Computed values

DFT (LDA) run on RbCuF₃, film with its surfaces parallel to the (100) planes, ≈12 Å thick, F → H substitution at the outermost F sites (remark: doubtful) finished: work function = 4.75 eV
DFT-PBEsol run on TaCrAlC (space group P-6m2) finished: lowest zone-center optical phonon frequency (negative if imaginary) = 71.65 cm⁻¹